Calculated properties

Crystal	Symmetry	Case	Method	Remark	Result
PbSbS2Br	C2/m	(100) surface, film 20.5 angstroms in thickness	r²SCAN	-	electron affinity 4.27 eV
RuIrSi2	P4/mmm	(110) surface, 10.5 Å film	r²SCAN	-	surface energy γ 0.55 J m-2
K2ReI3Cl3	Fmm2	-	GGA-PBE	-	net spin moment 0.33 μ_B/atom
HfIn2N3	Immm	-	GGA-PBE	doubtful: it includes the strain energy of another functional's geometry	energy relative to the composition-weighted average of HfN and InN in their Fm-3m forms 139.9 meV atom⁻¹